Within HSE06 on r²SCAN+rVV10 geometries, w-AlN:La with La at 25% of cation sites (stress-free, one quasi-random Al36La12N48 cell, lowest unconstrained path found for polarization reversal in 48 formula units) is found to have a computed VBM–CBM gap (at the transition state) of 3.07 eV.